First-principles data

Compound, Case, Theory, Remark, out-of-plane polar cation–anion displacement in cation layer 1 [Å], out-of-plane polar cation–anion displacement in cation layer 2 [Å], out-of-plane polar cation–anion displacement in cation layer 3 [Å], out-of-plane polar cation–anion displacement in cation layer 4 [Å], out-of-plane polar cation–anion displacement in cation layer 5 [Å], out-of-plane polar cation–anion displacement in cation layer 6 [Å]
SrRuO3/t-BaTiO3 (P4mm)/SrRuO3 (001) junction with SrO-terminated electrodes at zero bias (short circuit), "17 cation planes thick, ending in TiO2, cubic perovskite SrRuO3 strained to fit the film, abrupt single-domain model, with Zr in place of all the outermost cations at its top interface, polarized toward the top interface, planes counted from the interface that the polarization points away from", r²SCAN+rVV10, not checked against measurements, 0.12, 0.10, 0.11, 0.10, 0.12, 0.10
"short-circuited Pt/PbTiO3/Pt heterostructure (tetragonal P4mm film, all layers (001)-oriented)", "17 cation planes thick, ending in TiO2, at -3% biaxial strain, fcc Pt strained to fit the film, abrupt single-domain model, planes counted from the interface that the polarization points away from", r²SCAN+rVV10, not checked against measurements, 0.45, 0.72, 0.50, 0.73, 0.51, 0.73
a shorted capacitor of polar (Pca21) Hf0.5Zr0.5O2 (111) between Ru(0001) electrodes, "6 cation planes thick, ordered alloy, hcp Ru strained to fit the film, abrupt single-domain model, polarization counted from cubic fluorite, polarized from bottom to top, with one added O atom just under cation plane 2 from the bottom (by its place in the cubic fluorite), one per 45 Å², neutral cell, planes counted from the interface that the polarization points away from", r²SCAN+rVV10, not checked against measurements; the defect is spread over several sites, 0.40, 0.15, 0.14, 0.15, 0.15, 0.19
"shorted capacitor of (0001)-oriented wurtzite-type Al0.67Sc0.33N with (001)-oriented, SrO-terminated SrRuO3 electrodes", "8 cation planes thick, ordered alloy with zigzag chains of the rarer cation, cubic perovskite SrRuO3 strained to fit the film, abrupt single-domain model, polarity named as it started, planes counted from the interface that the polarization points away from", r²SCAN+rVV10, "not checked against measurements; the electrode is strained by up to 6.2%; the film didn't stay uniform, so its phase and any polarization are only the starting ones; an electrode reconstructed", 0.33, 0.32, 0.33, 0.33, 0.33, 0.33